At the DFT-LDA level, trigonal HfS4Zr (P-3m1) (uniaxial strain ∥ [1-100]: -1.6%) shows a theoretical smallest direct gap of 1.302 eV.
According to RPBE, SnSi4C5 (P3m1) (remark: doubtful: it includes the strain energy of another functional's geometry) has a formation energy of 0.12 eV per atom.
According to r²SCAN, monoclinic O6Sc2SiZn (P2_1/c) (sheared by +2.25% between the [100] and [010] axes) has a theoretical band gap of 5.01 eV.
According to Stillinger-Weber (force field), orthorhombic Cd3HgS2Se2 (Pmm2) (ε_biax = +1.5% in the (100) plane) has a volume of 26.9 Å³ per atom.
At the GGA-PBEsol level, tetragonal Ge4In2Nb3Sb2Ta (I4mm) shows a volume of 18.8 Å³ per atom.
At the PET-OMAD-S (machine-learned potential) level, trigonal Cd2HgS2Se (P3m1) shows a shear modulus (Hill average) of 14.21 GPa, a Young's modulus (Hill average) of 39.30 GPa, an elastic constant C11 of 80.58 GPa, an elastic constant C12 of 46.35 GPa, an elastic constant C13 of 40.47 GPa and an elastic constant C33 of 87.71 GPa.
According to r²SCAN, Mn2GaAlO5 (P63/mmc) has a magnetic moment of 0.00 μB per atom.
At the GGA-PBEsol level, Mn3AlC (Pm-3m) (spins alternating (111) planes) shows a density of 6.333 g/cm³ and a mean distance to the nearest neighbour of 2.034 Å.